crystal & system & functional & remark & result \\
\hline
Ru(CH3NC(CH3)NCH2)(Me-amd) adsorbed on Ru(0001) & Me-amd: N,N'-dimethylacetamidinate & rev-vdW-DF2 & - & net atoms-in-molecules (AIM) charge of the adsorbate -0.87 e; work function shift on adsorption at 1 adsorbate per 1.59 nm² -1.28 eV; ω_max of the adsorbate (harmonic) 3034 cm^-1 \\
surface-adsorbed cyclo-CH(SiI)CHCHCHCH on Si-terminated, (10-11)-oriented hexagonal MoSi2 & - & rev-vdW-DF2 & - & net atoms-in-molecules (AIM) charge of the adsorbate -1.29 e; work function shift on adsorption at 1 adsorbate per 1.07 nm² -0.52 eV; ω_max of the adsorbate (harmonic) 3111 cm^-1 \\
CHCHO* on Mo(321) & - & rev-vdW-DF2 & - & net atoms-in-molecules (AIM) charge of the adsorbate -1.24 e; work function shift on adsorption at 1 adsorbate per 1.11 nm² -0.04 eV; ω_max of the adsorbate (harmonic) 3026 cm^-1 \\
NBN adsorbed on Rh(211) & - & rev-vdW-DF2 & - & net atoms-in-molecules (AIM) charge of the adsorbate -0.95 e; work function shift on adsorption at 1 adsorbate per 1.07 nm² 0.17 eV; ω_max of the adsorbate (harmonic) 1227 cm^-1 \\
Ta(NMe2)5 adsorbed on Si(100)-(2×1), with one Cl on each dimer atom & coverage 0.85 per nm², intact & r2SCAN+rVV10 & the gap nearly closes, so it's sensitive to the cell and method & net QTAIM charge of the adsorbate 0.06 e; vacuum-level change caused by the adsorbate -0.39 eV \\
CH3N(CH)CHCHNCH3 adsorbed on Co/Si-terminated CoSi(100) & - & rev-vdW-DF2 & - & net atoms-in-molecules (AIM) charge of the adsorbate -0.62 e; work function shift on adsorption at 1 adsorbate per 1.17 nm² -1.39 eV; ω_max of the adsorbate (harmonic) 3041 cm^-1 \\
dicobalt hexacarbonyl tert-butylacetylene adsorbed on α-cristobalite SiO2(101) with 4.9 Si-CH3 per nm² & coverage 0.61 per nm², intact & r2SCAN+rVV10 & - & net QTAIM charge of the adsorbate -0.02 e; vacuum-level change caused by the adsorbate 0.17 eV \\
1,3-dimethylimidazol-2-ylidene adsorbed on TiN(111), with a full layer of O in the places of the next N & coverage 1.08 per nm², intact & r2SCAN+rVV10 & an idealized termination; a bond of the surface opens & net QTAIM charge of the adsorbate 0.23 e; adsorption-induced work function change -3.18 eV \\
HCHO adsorbed on Si-terminated CoSi2(111) with 16.1 × 10¹⁴ atoms/cm² of predeposited Si & 1.12 nm² cell & rev-vdW-DF2 & - & net atoms-in-molecules (AIM) charge of the adsorbate -1.31 e; work function change upon adsorption, ΔΦ -0.30 eV; ω_max of the adsorbate (harmonic) 2981 cm^-1 \\
CH3N(C)CH2CHCH2* on Ni(111) & - & rev-vdW-DF2 & - & net atoms-in-molecules (AIM) charge of the adsorbate -0.41 e; work function shift on adsorption at 1 adsorbate per 0.85 nm² -1.52 eV; ω_max of the adsorbate (harmonic) 3039 cm^-1 \\